First-principles data

Q: What does SevenNet-l3i5 (machine-learned potential) give for YZrTiNi9 in No. 160?
A: The S-wave velocity of the polycrystalline material is 2.744 km s⁻¹ and the Debye temperature from elastic constants is 387.1 K.